Computed values

## Cs2As3 [Fmmm], substitutional tin on the arsenic site (site 2 of 2), substituted fraction x = 1/18
r2SCAN meta-GGA results
substitution energy: 0.70 eV

## (10-11)-oriented V2S3 surface [R-3c], film thickness 4.6 Å
TM results
net moment: 0.27 μB/atom

## Ca2Rh4Sn3Sb [C222], substitutional bismuth on the tin site (4-fold site), substituted fraction x = 1/9
BEEF-vdW results
density of states within about 0.4 eV of the Fermi level: 0.543 states/eV per atom

## TlSe-type KInS2
DFT-LDA results
remark: doubtful: it includes the strain energy of another functional's geometry
energy of formation: -1.02 eV/atom

## beta′-Mg9Si5, substitutional lead on the magnesium site (4-fold site), substituted fraction x = 1/18
BEEF-vdW results
density of states within about 0.4 eV of the Fermi level: 0.178 states/eV per atom

## (0001)-oriented Ag6Al surface [R-3], film thickness 9.3 Å
HISS results
work function: 4.53 eV

## In2Sb2S3Te3 [Pm], two-dimensional structure, 1 monolayer
SevenNet-0 (machine-learned potential) results
remark: doubtful: it includes the strain energy of another functional's geometry
energy of formation: -0.28 eV/atom

## Pd8AuSn6 [R-3], neutral Sn vacancy, 30-atom cell, from the pure elements
r2SCAN+SOC results
remark: doubtful: it includes the strain energy of another functional's geometry
defect formation energy: 2.15 eV

## In2Ga5As6Sb [R3m], neutral O interstitial, 42-atom cell, from the pure elements
r2SCAN+D4 results
remark: doubtful: it includes the strain energy of another functional's geometry
defect formation energy: -1.11 eV

## GaAl3As3Bi [R3m]
PET-OMAD-S (machine-learned potential) results
volume: 24.9 Å³/atom

## Ni2ZnAl2 [P4/mbm], neutral Ni-on-Zn antisite, 30-atom cell, from the pure elements
DFT (PBEsol) results
defect formation energy: -0.04 eV

## Cs2SrZn2S4 [C2/m]
HSE06 hybrid DFT results
shortest distance between two atoms: 2.287 Å

## TiTaCo2Al4 [P4mm], substitutional zinc on the aluminum site (next to 4 Co and 4 Ti), dopant: Zn, 25%
SCAN+rVV10 results
density of states within about 0.4 eV of the Fermi level: 0.659 states/eV per atom

## Cu2ZnSiS4 [Pmn21], Sb substituting for Zn, 1 in 4
r2SCAN meta-GGA results
calculated widest gap near the Fermi level: 0.573 eV
calculated gap between filled and empty levels: 0.573 eV
measured: undoped Cu2ZnSiS4 (wurtz-stannite, Pmn21): band gap 3.1 eV (indirect, E parallel to c, extrapolated to 0 K)

## NbMo2Al8, slab model of the (100) surface, roughly 14 angstroms thick, using the ordered phase's crystallographic axes, outermost aluminum atoms replaced by copper
DFT (PBEsol) results
mean distance to the nearest neighbour: 2.624 Å
height between the outermost atoms: 12.78 Å
distance from a replaced site to the nearest atom of the rest of the film: 2.496 Å

## Mg2Hg2ZnS5 [Cm], substitutional tellurium on the sulfur site (next to 2 Hg, 1 Mg and 1 Zn), substituted fraction x = 1/15
PET-OMat-S (machine-learned potential) results
substitution energy: 0.70 eV

## Ta2Te3, substitutional selenium on the tellurium site (site 1 of 3) in a sheet, substituted fraction x = 1/18
r2SCAN meta-GGA results
density of states within about 0.4 eV of the Fermi level: 0.331 states/eV per atom

## LaAg2SnGe [I4mm], Ga substituting for Ge, 1 in 5
r2SCAN meta-GGA results
density of states within about 0.4 eV of the Fermi level: 0.283 states/eV per atom

## ScSbSe2Te, neutral Te-on-Sb antisite (site 3 of 3) in a sheet, 30-atom cell, from the pure elements
DFT-LDA results
remark: doubtful: it includes the strain energy of another functional's geometry
defect formation energy: 1.26 eV

## In6AlAs2Sb5 [Cm], neutral In-on-Sb antisite (site 1 of 5), 42-atom cell
r2SCAN+D3(BJ) results
remark: doubtful: the moment doesn't fit the electron count, so bands are partly filled on this k-mesh
net spin moment of the cell: 0.756 μB
largest spin moment on one atom: 0.084 μB

## Rh4BiP3S4 [R3]
HSE06 hybrid DFT results
calculated band gap: 1.68 eV

## (10-10)-oriented FeCo5 surface [P-3m1], film thickness 10.2 Å
r2SCAN meta-GGA results
calculated band gap: 0.00 eV

## SrMg2CrN4 [Pmn21]
HSE06 hybrid DFT results
volume: 13.5 Å³/atom

## InAl4P4As [Imm2]
DFT (PBEsol) results
volume: 21.8 Å³/atom